Calculated properties

Q: What does r2SCAN+rVV10 give for InAg2CsCl6 (R3)?
A: The Cs 5p electron count per atom (filled states) is 6.0, the mean energy of the filled cesium 5p states measured from the valence band edge is -7.12 eV, the Ag 4d electron count per atom (filled states) is 9.9, the mean energy of the filled silver 4d states measured from the valence band edge is -1.90 eV, the In 5s electron count per atom (filled states) is 0.8 and the mean energy of the filled indium 5s states measured from the valence band edge is -7.12 eV.

Q: What does r²SCAN give for IrInSe3 (P3)?
A: The In 5s electron count per atom (filled states) is 1.1, the mean energy of the filled indium 5s states measured from the valence band edge is -5.74 eV, the In 5p electron count per atom (filled states) is 1.6, the Ir 5d electron count per atom (filled states) is 7.7, the mean energy of the filled iridium 5d states measured from the valence band edge is -2.49 eV and the Se 4p electron count per atom (filled states) is 4.4.

Task: estimate the r2SCAN+U result for CuCa2F6 (Cmce).
Answer: Cu 3d electron count per atom (filled states) 9.1, mean energy of the filled copper 3d states measured from the valence band edge -2.27 eV, F 2p electron count per atom (filled states) 5.8 and mean energy of the filled fluorine 2p states measured from the valence band edge -2.08 eV

Q: What does r²SCAN give for Sc8As4S3 (C2/m)?
A: The Sc 3d electron count per atom (filled states) is 1.9, the occupied Sc 3d band center relative to the Fermi level is -2.94 eV, the As 4s electron count per atom (filled states) is 1.6, the occupied As 4s band center relative to the Fermi level is -11.55 eV, the As 4p electron count per atom (filled states) is 4.1 and the occupied As 4p band center relative to the Fermi level is -3.38 eV.

Task: estimate the r2SCAN+U result for AgCrF6 (P-1).
Answer: Ag 4d electron count per atom (filled states) 9.3, mean energy of the filled silver 4d states measured from the valence band edge -2.25 eV, Cr 3d electron count per atom (filled states) 3.7, mean energy of the filled chromium 3d states measured from the valence band edge -3.47 eV, F 2p electron count per atom (filled states) 5.5 and mean energy of the filled fluorine 2p states measured from the valence band edge -3.40 eV

Task: estimate the r2SCAN+rVV10 result for Ga2CaTe4 (I422).
Answer: Ga 4s electron count per atom (filled states) 1.2, mean energy of the filled gallium 4s states measured from the valence band edge -6.71 eV, Ga 4p electron count per atom (filled states) 1.9, Te 5s electron count per atom (filled states) 1.7, mean energy of the filled tellurium 5s states measured from the valence band edge -10.64 eV and Te 5p electron count per atom (filled states) 4.5

Task: estimate the r²SCAN result for InPd5Mn2 (Pbam).
Answer: Mn 3d electron count per atom (filled states) 5.4, occupied Mn 3d band center relative to the Fermi level -3.25 eV, Pd 4d electron count per atom (filled states) 9.4, occupied Pd 4d band center relative to the Fermi level -2.98 eV, In 5s electron count per atom (filled states) 1.2 and occupied In 5s band center relative to the Fermi level -6.59 eV

Task: estimate the r²SCAN result for Zn3Au9La2 (C222).
Answer: Zn 3d electron count per atom (filled states) 10 and occupied Zn 3d band center relative to the Fermi level -7.58 eV